Computed values

single Ru adatom at an A step (with a square microfacet) of Rh(111)
functional: PBEsol
remark: functionals disagree on its spin
distance to the nearest Rh atom at the step's foot: 2.45 Å
Bader charge at the step's foot: 0.18 e
absolute Hirshfeld spin magnetic moment at the base of the step: 0.63 μ_B